DFT results

Formula & Case & Theory & Remark & Result \\
\hline
manganese at the coincidence-lattice interface between Ru(0001) and the Ta-terminated (0001) face of WC-type TaN & one solute atom per 1.01 nm², matched at 16:13 surface cells, rotated by 13.9°, TaN strained by 2.2% and 2.2% & RPBE & the same calculation in r2SCAN missed its lab check; an idealized interface, with no sites tried inside the TaN; the conductor would break within itself first & ΔW_sep per solute atom (Rice-Wang), solute on the TaN fracture surface, negative for embrittlement 0.11 eV \\
aqueous Si–O hydrolysis (cluster: Si(OH)₃-OSi(OH)₃, model for: SiO₂, reagent: H2O, assisting species: H₃PO₄) & 3 further explicit waters, etchant at 1 mol/L, an alternative to the lowest path found, associative path & PBE0-D3(BJ)/SMD//B3LYP-D4 & this method missed its lab check & ΔG‡(25 °C, largest rise from reactants or any earlier minimum) 96.5 kJ mol⁻¹ \\
reduced-density amorphous InGaZnO₄ (ρ = 5.53 g cm⁻³) & O atom (bonded to 2 In and 1 Ga; to 3 In and 1 Ga without the defect; 3.55 Å from the defect) at interstitial H (charge -1; as a hydroxyl; nearest metals Zn at 2.5 Å, Ga at 2.6 Å, In at 2.7 Å, Zn at 2.8 Å and Ga at 3.0 Å) & HSE06 on r²SCAN geometries & such values missed their lab check; a learned potential made the glass; the structure isn't a minimum in HSE06; metals trap two of the electrons, and in HSE06 such forms are almost never as stable as charge +1; includes a lasting rearrangement of the glass & ¹⁷O quadrupolar coupling constant C_Q -3.20 MHz \\
(La, Nb) co-doped monoclinic HfO₂ (P21/c) with 6.25% La and 6.25% Nb on the cation sites & clamped to the polar phase's (001) plane at +2% biaxial strain, in its own lowest orientation, one quasi-random Hf28La2Nb2O64 cell & LDA & not checked against measurements & shortest lattice parameter of the pseudocubic cell 5.104 Å; intermediate pseudocubic lattice parameter 5.118 Å; longest pseudocubic lattice parameter 5.307 Å \\
ZnO & oxygen divacancy (Va_O–Va_O), in its lowest form at each charge & HSE06 & the pair may not be bound; its two charges lie on unlike sites or axes; not checked against measurements & (+2/0) charge transition level above the VBM at -1.5% hydrostatic volume change 1.752 eV; (+2/0) charge transition level above the VBM at +1.5% hydrostatic volume change 2.041 eV; Fermi level above EV at which the stable charge state changes between +2 and 0, with -2% biaxial strain in the (001) plane 1.618 eV; defect level E(+2/0) − Ev in the most stable orientation, uniaxially stressed along [100] to -1% strain 1.854 eV; defect level E(+2/0) − Ev in the most stable orientation, uniaxially stressed along [100] to +1% strain 1.930 eV \\
gaseous TeO2(OH)2 & name: dihydroxodioxotellurium & ωB97M-V without VV10//ωB97X-D3(BJ) & - & dipole moment 2.53 D \\
β-Si3N4(0001) with 6.0 OH and 6.0 NH per nm² & reaction N-H* + RuCp2 → N-Ru(C5H5)* + CpH (RuCp2 = bis(cyclopentadienyl)ruthenium), 1.50 nm² cell, gas at 10 Pa & transition-state theory on r²SCAN+rVV10 & this method missed its lab check on sticking probabilities; a higher saddle may lie on the way; a lower path may exist; a structure isn't fully relaxed; the slab has a lower form; with estimated vibrations & log₁₀ of the net reaction rate per surface site (s⁻¹) at 150 °C, side reactions ignored -26.2; log₁₀ of the net reaction rate per surface site (s⁻¹) at 250 °C, side reactions ignored -21.3; log₁₀ of the net reaction rate per surface site (s⁻¹) at 350 °C, side reactions ignored -17.9; log₁₀ of the net reaction rate per surface site (s⁻¹) at 450 °C, side reactions ignored -15.4 \\
the gas-phase dissociation AlH(iBu)⁺ → AlH + iBu⁺ (rearranged) & - & ωB97M-V//ωB97X-D3(BJ) & not checked against measurements & energy of dissociation at 0 K 2.04 eV \\